Crystal & System & Theory & Remark & Combined contribution of all fluorine atoms to the net spin magnetisation [electrons] & Combined contribution of all oxygen atoms to the net spin magnetisation [electrons] & Combined contribution of all silicon atoms to the net spin magnetisation [electrons] \\
\hline
α-quartz SiO2 & fluorine on the oxygen site adjacent to fluorine on the oxygen site, defect charge -1, electron spin 1/2, point symmetry ~C1 & PBEsol on HSE06 geometries & this charge is never the stable one & 0.04 & 0.29 & 0.67 \\